formula	symmetry	theory	electronic DOS in a window of about ±0.4 eV centered on the Fermi energy [states/eV per atom]
Sn2TaNb3Ge4Sb2	I4mm	r2SCAN+rVV10	0.314